Simulation summary

- TiNbGa2As2 (#99), keeping the TiNbSi2As2 lattice: PET-OMAD-S (machine-learned potential) bulk modulus 157 GPa
- SbAs5S3Se6 (#8), ε_[100] = -1.5%, uniaxial: r2SCAN+D3(BJ) longest distance from S to its first shell of neighbours 2.908 Å, mean transverse strain 0.453 %
- MgCu2SiTe3S (#7): TASK onset of strong absorption (10 per μm) 2.600 eV, reflectance at 589 nm 25.63 %, refractive index at 589 nm 3.050, extinction coefficient at 589 nm 0.060, refractive index at 193 nm 2.392, extinction coefficient at 193 nm 1.890
- Y2CoIr2Pd (#12): HISS (remark: not the ground state) volume 17.7 Å³/atom
- NbCu2 (P6/mmm): OFR2 density of states within about 0.2 eV of the Fermi level 0.293 states/eV per atom, mean Fermi velocity 5.569 10⁵ m/s
- Sr4Zr3O10 (#139): TASK computed smallest direct gap 4.669 eV
- Mo3Ga2 (#127): PET-OMat-S (machine-learned potential) volume 15.4 Å³/atom
- BaBi2 (#227): MACE-MPA-0 (machine-learned potential) volume 37.4 Å³/atom
- CSi7 (#115): r2SCAN volume 17.4 Å³/atom
- CaZrN2 (#166): optB86b-vdW computed band gap 0.46 eV
- Co2Ga2Se5 (#164), at 4.5 GPa: rVV10 (remark: doubtful) density of states within about 0.2 eV of the Fermi level 0.271 states/eV per atom
- Mo2VTe6 (#12): TM magnetic moment 0.19 μB/atom
- YbLa2O4I (#123): r2SCAN (remark: 4f levels left out) computed smallest direct gap 3.139 eV
- In3PAsSb (Pm), -3.6% uniaxial strain along [100]: B1WC (remark: doubtful) computed smallest direct gap 0.329 eV, median energy of the optical transitions 3.913 eV
- ScTi4Al5 (#123): r2SCAN computed band gap 0.00 eV
- Fe7Al (#139): r2SCAN magnetic moment 2.21 μB/atom